## MnSr3N3 (P63/m)
DFT (r2SCAN) results
theoretical band gap: 0.00 eV

## Rb2SiS3 (C2/m)
DFT (r2SCAN) results
lattice thermal conductivity along the most conductive direction at 300 K (BTE, r2SCAN): 0.74 W/(m K)

## Pt3Ho (Pm-3m)
DFT (r2SCAN) results
mass density: 18.39 g/cc
energy relative to competing phases: -107 meV atom⁻¹
electronic density of states at the Fermi level N(E_F): 0.72 per eV per atom

## Sc2GeS4 (Pnma), (001) surface
DFT (r2SCAN) results
surface energy per unit area: 0.46 J/m2

## Ag2GaTe3 (Cc), (11-1) surface
r²SCAN+rVV10 results
surface energy per unit area: 0.41 J/m2

## In2Rh3Y (P-3m1)
DFT (r2SCAN) results
E_f: -0.71 eV atom⁻¹

## FeSO4 (Pnma)
r²SCAN+U results
mass density: 3.53 g/cc
energy relative to competing phases: -63 meV atom⁻¹
experimental value: FeSO4 (α, CrVO4 type, Cmcm): density = 3.65 g/cm³ (powder, X-ray density)

## Ga3LaBaO7 (Cmm2)
r²SCAN, for one domain at 0 K results
absolute value of the piezoelectric charge constant d_33 along the c axis: 1.8 pC/N